* Sn3Ti2S7Se3 (space group P3m1), ε_[11-20] = +0.75%, uniaxial: rVV10 lowest optical-branch frequency at the BZ center (negative for an imaginary mode) 15.18 cm-1
* 10H-silicon carbide (space group P3m1): HSEsol calculated electronic band gap 2.85 eV [experimental value: SiC (6H): band gap = 3.0 eV (approximate value)]